Compound, Symmetry, Functional, Remark, Formation energy [eV per atom], observed
CsCl-type PdMg, Pm3̄m, DFT-PBE, -, -0.72, -
HfTaC₂, P4/mmm, DFT (LDA), -, -0.87, -
NaNSiO, R3m, DFT-PBEsol, -, -0.59, -
NbRuRhAl, P4mm, DFT-r2SCAN, -, -0.68, -
Ga₃N₂Sb, I4̄m2, DFT (LDA), -, -0.23, -
TiTaSi₂, P4/mmm, DFT-PBEsol, -, -0.31, -
B2AlP2As, P3m1, DFT-PBE, -, -0.08, -
SrAl₂Ga₂, P3̄m1, DFT-PBEsol, -, -0.18, -
SiTiN₂, R3̄m, vdW-DF-cx, doubtful: it includes the strain energy of another functional's geometry, -1.33, -
Cu₃Al₂RhO₆, C2/m, DFT-PBEsol, -, -1.68, -
InAl₂SbAs₂, I4̄m2, PET-OMat-S+D3(BJ) (machine-learned potential), -, -0.19, -
TaMo₂, I4/mmm, DFT-PBEsol, -, -0.17, -
Hf2TiC2N, P3m1, DFT-PBEsol, -, -1.29, -
LiMgAs, F-43m, PBEsol+D3, -, -0.80, -
BaPd, Cmcm, DFT (LDA), -, -0.50, -
TaWMo₂, Cmm2, PET-OMAD-S (machine-learned potential), -, -0.04, -
K4I3F, Pm-3m, DFT-PBEsol, -, -1.75, -
half-Heusler VCoSn, F4̄3m, PET-OMat-S (machine-learned potential), -, -0.13, -
IrCu, P4/mmm, DFT (LDA), -, 0.30, -
CaPd5, P6/mmm, MACE-MPA-0 (machine-learned potential), -, -0.37, -
β-sodium azide, -, WC, doubtful: it includes the strain energy of another functional's geometry, -0.13, formation enthalpy 21.25 kJ/mol (298 K)
CdGeN2, R3m, DFT-PBEsol, -, 0.21, -
HfZr₂NbN₄, P6̄m2, DFT-PBE, doubtful: it includes the strain energy of another functional's geometry, -1.72, -
Al₃BN₄, P4̄3m, DFT (LDA), -, -1.52, -
HfZrN2, P4/nmm, DFT-r2SCAN, -, -1.91, -
TiSiC₂, P3m1, MS2, doubtful: it includes the strain energy of another functional's geometry, -0.09, -
Al₃AsSb₂, I4̄m2, PET-OMat-S (machine-learned potential), -, -0.23, -
ZnAlInSe4, I-4, DFT (LDA), -, -0.68, -
TiVCN, P3m1, WC, -, -1.18, -
InBPSb, P3m1, LAK, -, 0.03, -
ordered Zr₀.₇₅Ti₀.₂₅C, Pm3̄m, DFT-PBE, -, -0.86, -
BaMg₂Sb₂, P3̄m1, DFT (LDA), -, -0.81, -